r2SCAN+rVV10 run on fluorinated rutile SnO₂(110) (9.3 F/nm²), reaction Sn(hfac)* + F* + Hhfac(g) → Sn(hfac)2* + HF(g) at a top Sn atom (originally bonded to 5 O and 1 F), 1.29 nm² surface cell (remark: not checked against measurements; a state may be metastable; crowded by its periodic images; sensitive to the slab's thickness) finished: ΔE of ligand uptake = 1.73 eV
rev-vdW-DF2//r2SCAN+rVV10 run on HfF₄(100) surface with one added formula unit of HfF₄, reaction Hf* + F* + SiH4(g) → HfH* + SiH3F(g) at the added Hf atom (originally bonded to 6 F), 1.52 nm² surface cell (remark: not checked against measurements) finished: ΔE of ligand uptake = 0.96 eV
RPBE//r2SCAN+rVV10 run on fluorinated α-Al₂O₃ (0001) surface with an F coverage of 15.3 nm⁻², reaction Al(CH3)* + F* + Al(CH3)3(g) → Al(CH3)2* + AlF(CH3)2(g) at a top Al atom (originally bonded to 3 O and 3 F), 1.37 nm² surface cell (remark: not checked against measurements) finished: ΔE of ligand uptake = 1.29 eV
HSE06-D3(BJ)//r2SCAN+rVV10 run on ZnO(10-10) (wurtzite, P6_3mc, bare surface), reaction ZnCl2(THF)* + THF(g) → ZnCl2(THF)2* at a top Zn atom (originally bonded to 3 O), 1.34 nm² surface cell (remark: not checked against measurements; a state may be metastable) finished: ΔE of ligand uptake = -0.73 eV
ωB97M-V//r2SCAN+rVV10 run on chlorinated m-HfO₂(-111), Cl areal density 9.2 × 10¹⁴ cm⁻², reaction Hf* + Cl* + Htfac(g) → Hf(tfac)* + HCl(g) (tfac = trifluoroacetylacetonate) at a top Hf atom (originally bonded to 4 O and 3 Cl), 1.31 nm² surface cell (remark: not checked against measurements; includes the strain of a crowded layer; may include a rearrangement of the surface) finished: ΔE of ligand uptake = -1.04 eV
HSE06-D3(BJ)//r2SCAN+rVV10 run on (100) facet of HfF₄, reaction Hf(OCH3)3* + F* + Si(CH3)3(OCH3)(g) → Hf(OCH3)4* + SiF(CH3)3(g) at a top Hf atom (originally bonded to 6 F), 1.52 nm² surface cell (remark: not checked against measurements; a state may be metastable) finished: ΔE of ligand uptake = 0.03 eV
HSE06-D3(BJ)//r2SCAN+rVV10 run on a-AlF₃, reaction Al* + F* + HI(g) → AlI* + HF(g) at a top Al atom (originally bonded to 5 F), 1.39 nm² surface cell (remark: not checked against measurements; one site of one small amorphous model) finished: ΔE of ligand uptake = 0.33 eV
HSE06-D3(BJ)//r2SCAN+rVV10 run on β-ZrF4(-111), reaction Zr(hfac)3* + F* + Hhfac(g) → Zr(hfac)4* + HF(g) at a top Zr atom (originally bonded to 6 F), 1.80 nm² cell (remark: not checked against measurements; a state may be metastable; crowded by its periodic images) finished: ΔE of ligand uptake = 0.75 eV